{"formula": "PdSnTe", "sg": "Pbca", "case": "(001) surface", "xc": "r2SCAN meta-GGA", "workfunction [eV]": 5.00}
{"formula": "La3Pt8Bi", "sg": "R3m", "xc": "r2SCAN meta-GGA", "mass density [g/cc]": 15.10, "signed distance to the hull of all other phases (positive above) [meV atom⁻¹]": 50, "cohesive energy of the solid [eV per atom]": 5.91, "total DOS at the Fermi energy [per eV per atom]": 0.50}
{"formula": "C4Ti3W", "sg": "R-3m", "xc": "r2SCAN meta-GGA", "mass density [g/cc]": 7.70, "signed distance to the hull of all other phases (positive above) [meV atom⁻¹]": 4, "cohesive energy of the solid [eV per atom]": 7.36, "total DOS at the Fermi energy [per eV per atom]": 0.10}
{"formula": "B2CrO6", "sg": "I-42m", "xc": "r2SCAN+rVV10", "bulk elastic modulus [GPa]": 26}
{"formula": "S2Zr", "sg": "Pnnm", "xc": "HSEsol", "net magnetization [μB per atom]": 0.00}
{"formula": "Fe2CrO4", "sg": "P4122", "xc": "r2SCAN+U", "remark": "the magnetic order is undecided", "net magnetization [μB per atom]": 0.29, "experimental value": "Fe2CrO4 (spinel, Fd-3m): saturation moment per atom 0.343 μB"}
{"formula": "Bi10Cu12GdS36ScSr12", "sg": "Pm", "xc": "r2SCAN meta-GGA", "formation enthalpy [eV per atom]": -1.19}
{"formula": "Be4C3Hf", "sg": "R-3m", "xc": "r2SCAN meta-GGA", "net magnetization [μB per atom]": 0.00}
{"formula": "HgMnO6Te", "sg": "Pna21", "xc": "r2SCAN meta-GGA", "shear modulus G [GPa]": 75, "Young's modulus E [GPa]": 195}
{"formula": "As4Ho3O16Tl", "sg": "P-4m2", "xc": "G₀W₀@r2SCAN", "remark": "4f levels left out", "calculated E_g^G₀W₀ [eV]": 4.63}
{"formula": "Rb17Na6InAl8F48", "sg": "R3m", "xc": "r2SCAN meta-GGA", "atomic volume [Å³ per atom]": 15.1}
{"formula": "As4In2MgSi", "sg": "I-42m", "xc": "r2SCAN meta-GGA", "bulk elastic modulus [GPa]": 61}
{"formula": "CuLiS3Si", "sg": "Cc", "xc": "r2SCAN+rVV10", "atomic volume [Å³ per atom]": 18.1}
{"formula": "N2NbY(10-11) surface", "sg": "P63/mmc", "xc": "r2SCAN meta-GGA", "workfunction [eV]": 3.08}
{"formula": "ZrTi2N", "sg": "Cmmm", "case": "(041) surface", "xc": "r2SCAN meta-GGA", "workfunction [eV]": 2.85}
{"formula": "GaNi2ReTi2(11-20) surface", "sg": "P-3m1", "case": "sites: 2", "xc": "the study of adsorption in the RPA (on RPBE's orbitals and r2SCAN's structures)", "CO adsorption energy (RPA) [eV]": -1.61, "energy of on-top CO relative to the most favourable alternative site in the random-phase approximation [eV]": -0.03}